## (101) surface of α-cristobalite SiO2 with 4.9 Q³ silanols/nm², band of the Hf-O stretch of OH bonded to Hf (mixed with the bend of OH bonded to Hf; the 2nd highest in wavenumber of 3 such; one mode per cell) at the reacting site before the step Hf-O-H* + AlMe3 → Hf-O-AlMe2* + CH4 (earlier: HfCl4 binds at O-H and loses Cl as HCl, then H2O replaces the grafted group's Cl with OH, releasing HCl (three times)), 1.6 nm² cell
r2SCAN+rVV10 results
remark: less sure, as it couples to atoms that were held
assigned motion's contribution to the vibrational band: 51 %

## bare Mo(110), band of the antisymmetric deformation of CH3 bonded to three Mo (mixed with the umbrella of CH3 bonded to three Mo; the lower in wavenumber of 2 such; one mode per cell) at the reacting site after the step AlMe2(OiPr) → AlMe(OiPr)* + Me*, 1.1 nm² cell
r2SCAN+rVV10 results
remark: the product may have lower forms
assigned motion's contribution to the vibrational band: 76 %